| Crystal | Space group | Case | Theory | Result |
|---|---|---|---|---|
| SrCa(O2)2 | C2 | (10-1)-oriented surface | DFT-r2SCAN | ionization energy 4.72 eV |
| In15SbTe8Se16 | Cm | - | HSEsol | computed band gap with spin-orbit coupling 1.79 eV; density 5.06 g/cm³; energy above competing phases 32 meV/atom |